| formula | space group | functional | result |
|---|---|---|---|
| Mg5BeSSe5 | R3 | hybrid DFT (HSE06) | conduction-band effective mass 0.21 m_0 |
| CoNiAgCu | Pmm2 | DFT (LDA) | magnetization M 0.5 μ_B/atom |